Compound, System, Method, Remark, Result
β-Si₃N₄(0001) covered with NH₂ (6.0 nm⁻²) and NH (6.0 nm⁻²), "band of the rock of NH2 bonded to Si (5 modes per cell) at the reacting site before the step N-H* + Hf(NMe2)4 → N-Hf(NMe2)3* + HNMe2, 1.5 nm² supercell", GGA-PBEsol, such values missed their lab check in r2SCAN+rVV10, harmonic wavenumber (intensity-weighted mean) 866 cm-1
sapphire (aluminium oxide), "Hᵢ–V(O) pair, charge -3, C1 symmetry, local vibrational mode: the highest of 3", PBEsol at r2SCAN's lattice, -, harmonic wavenumber 1752 cm-1
otherwise H-passivated Si(001)-(2×1) surface, "band of the antisymmetric Si-H stretch of SiH3 bonded to Ge (4 modes per cell) at the reacting site after the step Si2H6(g) → SiH3* + SiH3* (at neighbouring atoms of two dimers in one row (bare Ge and bare Ge)), 2.4 nm² supercell", r2SCAN+rVV10, the product may have lower forms, harmonic wavenumber (intensity-weighted mean) 2213 cm-1; anharmonic wavenumber (Morse estimate) 2136 cm-1; harmonic wavenumber with D in place of H 1599 cm-1
otherwise hydrogen-covered germanium (110) face, "band of the antisymmetric P-H stretch of PH2 bonded to Ge (one mode per cell) at the reacting site after the step PH3(g) → PH2* + H* (at two bonded surface atoms (bare Ge and bare Ge)), 1.4 nm² supercell", r2SCAN+rVV10, the product may have lower forms, harmonic wavenumber 2390 cm-1; anharmonic wavenumber (Morse estimate) 2299 cm-1; harmonic wavenumber with D in place of H 1717 cm-1
amorphous SiO₂ slab bearing 4.1 OH per square nanometer of surface, "band of the Si-O stretch of OH bonded to Si (mixed with the motion of the slab's own bonds; 3 modes per cell), 1.5 nm² supercell", GGA-PBEsol, "such values missed their lab check in r2SCAN+rVV10; one small patch, and a learned potential made the glass", harmonic wavenumber (intensity-weighted mean) 914 cm-1
4H-silicon carbide, "Hᵢ–Mg(Si) pair, 4H polytype, charge 0, C1 but nearly Cs symmetry, local vibrational mode: the 2nd highest of 3, a bend or wag of H across its bond to C", HSE06 at r2SCAN's lattice, -, "harmonic wavenumber (96-site cell, one k-point) 1238 cm-1"
zinc-blende Si₀.₅Ge₀.₅, "Cᵢ defect, an ordered alloy, charge 0, C2v symmetry, local vibrational mode: the highest of 3", PBEsol at r2SCAN's lattice, -, "harmonic wavenumber (64-site cell, one k-point) 991 cm-1"
monoclinic hafnium dioxide, "Si(Hf)–C(O) pair, charge -2, at a 4-fold site of O, C1 symmetry, local vibrational mode: the 2nd highest of 2, shared by the defect's Si and C", HSE06 at r2SCAN's lattice, "its lab check passed, but had no case like this; may lie within the host's longitudinal optical band", harmonic wavenumber 857 cm-1
gaseous LaBr3, name: lanthanum tribromide, ωB97X-D3(BJ), -, harmonic wavenumber (mode 1 of 6 in ascending order) 9 cm-1; harmonic wavenumber (mode 2 of 6 in ascending order) 44 cm-1; harmonic wavenumber (mode 3 of 6 in ascending order) 47 cm-1; harmonic wavenumber (mode 4 of 6 in ascending order) 206 cm-1; harmonic wavenumber (mode 5 of 6 in ascending order) 261 cm-1; harmonic wavenumber (mode 6 of 6 in ascending order) 261 cm-1